DFT results

- orthorhombic HfMoGe [Pnma]: r2SCAN+D3(BJ) density of states within about 0.4 eV of the Fermi energy 0.411 states/eV per atom
- monoclinic NaRbBi2S4 [C2]: DSH calculated band-gap energy 2.64 eV